Compound & Symmetry & System & Method & Average outward breathing displacement of the defect's nearest neighbours [Å] & Maximum host-atom displacement [Å] \\
\hline
Hf$_2$CN & #164 & neutral Hf monovacancy, simulation box of 36 atoms & r2SCAN & 0.127 & 0.154 \\
orthorhombic platinum silicide & #62 & neutral Pt monovacancy, 32-atom supercell at -2% (001) epitaxial strain & PBEsol & -0.105 & 0.224 \\
BeZnSe$_2$ (beryllium zinc selenide) & #156 & neutral Be monovacancy, simulation box of 36 atoms & PBE & 0.055 & 0.241 \\
CsLuS$_2$ (cesium lutetium sulfide) & #194 & neutral Lu monovacancy, simulation box of 32 atoms & PBEsol & 0.157 & 0.168 \\